{"formula": "hydroxylated α-cristobalite SiO2(101) (single silanols, 4.9 OH/nm²)", "case": "surface O atom (bonded to H and Si, and to Ga of the adsorbate; donating an H bond to O; 0.1 Å below the adsorbate-free surface's top heavy atom) beside intact adsorbed GaCl3, coverage 0.61 per nm²", "xc": "r2SCAN+rVV10", "O–H bond length [Å]": 0.98, "O–Si bond length [Å]": 1.68, "oxygen–gallium bond distance to the adsorbate [Å]": 2.00, "hydrogen-bond distance from the donated H to the O acceptor [Å]": 2.04}
{"formula": "LiIrAl2", "sg": "Fm-3m, no. 225", "case": "averaged over orientations, single crystal with fully diffuse surfaces", "xc": "r2SCAN + a Boltzmann size-effect model", "remark": "not checked against measurements; its bulk resistivity comes from a calculation that missed its lab check", "resistivity of a 5 nm wide square wire at 295 K [μΩ-cm]": 26.6, "resistivity of a 10 nm wide square wire at 295 K [μΩ-cm]": 18.1, "resistivity of a 20 nm wide square wire at 295 K [μΩ-cm]": 13.8, "resistivity of a 50 nm wide square wire at 295 K [μΩ-cm]": 11.3}
{"formula": "decomposition of adsorbed SiCl2N(C(CH3)(NCH(CH3)2))(CH(CH3)2) to adsorbed SiClN(C(CH3)(NCH(CH3)2))(CH(CH3)2) and an adsorbed chlorine atom on the Co/Si-terminated (100) surface of CoSi", "xc": "harmonic transition-state theory on r2SCAN+rVV10//rev-vdW-DF2", "remark": "the same calculation in rev-vdW-DF2 missed its lab check on barriers; the slab's lower magnetic state isn't used", "log10 of the forward rate coefficient in s⁻¹ at 200 °C": 7.3, "log10 of the forward rate coefficient in s⁻¹ at 300 °C": 8.2, "log10 of the forward rate coefficient in s⁻¹ at 400 °C": 8.9, "log10 of the reverse rate coefficient in s⁻¹ per surface site at 300 °C, for unit coverages of the reacting species": 7.5}
{"formula": "the Ti adatom on Si/Ti-terminated C49 TiSi2(001)", "case": "ideal cut", "xc": "DFT-r2SCAN", "remark": "not checked against measurements; its lowest form is Ti on Si's site plus Si adatom; a lower path may exist; uses lower magnetic states in which it wasn't relaxed; this ideal face wouldn't be stable in equilibrium", "jump attempt frequency across [100] in Vineyard's harmonic transition state theory [THz]": 140, "unstable-mode frequency at the saddle point, across [100] (magnitude) [THz]": 2.7}
{"formula": "5-atom Pd nucleus on a Cu(111) substrate", "case": "unreacted with the surface", "xc": "r2SCAN+rVV10", "remark": "this method missed its lab check", "energy of the heaped or upright form less the flat-lying form [eV]": 1.11}
{"formula": "gaseous HfEt", "case": "name: ethylhafnium", "xc": "ωB97M-V//ωB97X-D3(BJ)", "remark": "more diffuse functions might bind the anion more; the ion is at best metastable", "Hf 5d AO contribution to the excess-electron MO (optimized anion) [%]": 92, "excess-electron orbital weight outside the occupied free-atom shells (relaxed anion) [%]": 7, "excess-electron orbital RMS radius (optimised anion) [Å]": 1.7}
{"formula": "m-ZrO2 (110) slab in vacuum (P21/c, 8 cation layers)", "case": "with 1 HF taken up on each face per 39 Å² cell", "xc": "one-shot HSE06 on r2SCAN+rVV10 orbitals and geometries", "remark": "not checked against measurements; sensitive to the arrangement of H; the k-mesh can miss a band edge", "mean electron affinity χ of the two faces, referenced to the bulk conduction band minimum [eV]": 3.07}
{"formula": "clean W(110) vs. a-Si3N4, σ(NH2) = 4.3 nm⁻², σ(NH) = 4.3 nm⁻²", "case": "initial uptake of Mo(CO)6 with no inhibitor, precursor at 10 Pa", "xc": "transition-state theory on optB88-vdW//r2SCAN+rVV10 (no better than guessing on published processes)", "remark": "r2SCAN+rVV10 missed its lab check on sticking probabilities; first steps on ideal surfaces, not a film's selectivity; one patch of a glass that a learned potential made; the slab has a lower form; this approach missed its lab check on selectivity; uptake on W(110) may be too high", "log10(R_W(110)/R_Si3N4) for uptake at 150 °C": 10.4, "log10(R_W(110)/R_Si3N4) for uptake at 250 °C": 9.2, "log10(R_W(110)/R_Si3N4) for uptake at 350 °C": 8.4}
{"formula": "surface reaction CH3C(CH)OH_ads → CH2C(CH)OH_ads + H_ads on single-crystal Ni(111)", "xc": "r2SCAN+rVV10//rev-vdW-DF2", "remark": "not checked against measurements", "energy change of the surface reaction, each species adsorbed on its own [eV]": -0.21}
{"formula": "gas-phase dissociation SnMe2(vinyl)⁻ → SnMe2 + C2H3⁻", "xc": "ωB97M-V//ωB97X-D3(BJ)", "remark": "not checked against measurements", "0 K dissociation energy [eV]": 3.01}
{"formula": "the gas-phase ion-pair formation e⁻ + Ir(thd)(CO)2 → Ir(CO)2⁻ + thd⁺ (rearranged) + e⁻", "case": "thd: 2,2,6,6-tetramethyl-3,5-heptanedionato", "xc": "ωB97M-V//ωB97X-D3(BJ)", "remark": "not checked against measurements", "thermochemical onset at 0 K [eV]": 8.91}
{"formula": "gaseous NiHF⁺", "case": "doublet, rearranged, cation of: fluorohydridonickel", "xc": "ωB97X-D3(BJ)", "zero-point energy [eV]": 0.294}
{"formula": "amorphous WO3 with an OH density of 4.1 nm⁻², as a model of native W oxide", "case": "reaction MoO2Cl2 → MoO2Cl* + Cl*, 1.46 nm² cell", "xc": "optB88-vdW//r2SCAN+rVV10", "remark": "not checked against measurements; one patch of a glass that a learned potential made", "E(adsorbed products) − E(separated reactants) [eV]": -0.61}
{"formula": "amorphous InGaZnO4", "case": "Zn atom (bonded to 4 O at 1.93 to 2.18 Å), defect-free, quenched sample 1", "xc": "HSE06 on r2SCAN geometries", "remark": "such values missed their lab check; a learned potential made the glass", "⁶⁷Zn quadrupole coupling C_Q (eQV_zz/h) [MHz]": 24.1}
{"formula": "the 180° domain wall on (10-10) in wurtzite Ga0.815Sc0.185N", "case": "the zigzag inversion boundary IDB*, one random arrangement of 216 sites", "xc": "r2SCAN+rVV10", "remark": "not checked against measurements", "domain wall energy [mJ/m²]": 257, "average barrier to domain-wall displacement by one step with the wall constrained to stay planar [mJ/m²]": 434}
{"formula": "an isolated pair of neutral S and Pd atoms", "case": "lowest electronic state found, relative to the separate atoms", "xc": "scalar-relativistic PBE0", "remark": "not checked against measurements", "E_int at R = 0.6 Å [eV]": 768.4, "E_int at R = 0.7 Å [eV]": 466.9, "E_int at R = 0.8 Å [eV]": 284.1, "E_int at R = 0.9 Å [eV]": 169.2, "E_int at R = 1 Å [eV]": 101.4, "E_int at R = 1.1 Å [eV]": 61.65}
{"formula": "1L-BN on polar 1L-Al2Se3 (α-In2Se3 type)", "case": "√7×√7 on √3×√3 cells, rotated by 11°, the polar layer strained to fit, the polar layer's dipole away from BN, which lies on its sixfold side", "xc": "rev-vdW-DF2 with spin-orbit coupling", "remark": "not checked against measurements", "VBM energy difference ΔE_VBM (BN minus polar layer) [eV]": 0.567, "BN VBM vs. vacuum below the polar layer [eV]": -4.487}
{"formula": "3C-SiC", "sg": "F-43m", "case": "vacancy of C, 3C polytype, charge +1, spin 1/2, about Cs symmetry, nucleus: C with 4 Si at 1.86 to 1.89 Å, 1.86 Å from the atom with the most spin, mean of 4 alike", "xc": "PBEsol on HSE06 geometries", "remark": "not a gapped ground state in this method", "isotropic ¹³C hyperfine coupling constant [MHz]": 8.82, "dipolar part of the ¹³C hyperfine interaction, (A∥ − A_iso)/2 [MHz]": 1.30, "∫(ρ↑ − ρ↓) dV over the atom's Voronoi cell [electrons]": 0.015}
{"formula": "asymmetric Σ75 boundary between bcc W grains with (3 -4 0) and (2 -11 10) boundary planes, misorientation 52.2°, with an interstitial C atom", "case": "site ranked 70 of 135 from the most stable by a learned potential, 0.66 solute atoms per nm²", "xc": "RPBE", "remark": "not checked against measurements", "segregation energy E_seg, referenced to the lowest-energy site in bulk W (negative means segregation is favorable) [eV]": -1.42}
{"formula": "reaction 19/3 AlI3(g) + 5 NiCl2(g) → Ni5Al3(s) + 10/3 AlCl3(g) + 19/2 I2(g)", "xc": "rev-vdW-DF2", "remark": "this method missed its lab check, putting depositions too far uphill", "reaction energy from total electronic energies [eV]": -4.34, "reaction free energy at 200 °C with each gas at 1 bar [eV]": -3.90, "reaction free energy at 300 °C with each gas at 1 bar [eV]": -3.80, "reaction free energy at 400 °C with each gas at 1 bar [eV]": -3.70}
{"formula": "stack of monoclinic HfO2(001) between TaC(001) electrodes", "case": "interface 2", "xc": "DFT-r2SCAN", "remark": "one small model of the interface", "interfacial C–Hf bond density between electrode and oxide [per nm²]": 3.0, "mean C-Hf bond length across the electrode/oxide interface [Å]": 2.36, "interfacial Ta–Hf bond density between electrode and oxide [per nm²]": 0.8, "mean Ta-Hf bond length across the electrode/oxide interface [Å]": 3.08, "interfacial Ta–O bond density between electrode and oxide [per nm²]": 8.3, "mean Ta-O bond length across the electrode/oxide interface [Å]": 2.20}
{"formula": "gaseous TiO(OH)", "case": "name: hydroxooxotitanium", "xc": "binary-encounter-Bethe (BEB) theory on Hartree-Fock orbitals with an ωB97M-V threshold", "remark": "not checked against measurements; its ionization threshold is unsure; Hartree-Fock's electronic state may differ from DFT's", "electron collisional ionisation rate coefficient in a Maxwellian plasma with kT_e = 2 eV [m³/s]": 2.3e-16, "electron collisional ionisation rate coefficient in a Maxwellian plasma with kT_e = 3 eV [m³/s]": 1.7e-15, "electron collisional ionisation rate coefficient in a Maxwellian plasma with kT_e = 5 eV [m³/s]": 1e-14, "electron collisional ionisation rate coefficient in a Maxwellian plasma with kT_e = 10 eV [m³/s]": 4.9e-14}
{"formula": "first intermediate in the aqueous cleavage of the Si-N bond of Si(NHSiH3)(OH)2-NHSiH3 (a cluster model of silicon nitride) by HF with H3O⁺", "case": "3 further explicit waters, etchant at 1 mol/L, its parts already together, associative path; at this point: adduct", "xc": "B3LYP-D4/C-PCM", "Si-N bond distance (bond to the leaving group) [Å]": 1.721, "Si-F bond length (entering group) [Å]": 1.733, "angle subtended at the central atom by the added group and the leaving group [deg]": 91}
{"formula": "CHCC adsorbed on Si-terminated CoSi2(111) with 16.1 × 10¹⁴ atoms/cm² of predeposited Si", "case": "1.12 nm² cell", "xc": "rev-vdW-DF2", "remark": "this method missed its lab check on clean surfaces", "formation energy (reference species: CH4(g), H2(g)) [eV]": 5.80, "shift in adsorption energy vs. the clean surface (positive if weaker) [eV]": 0.73}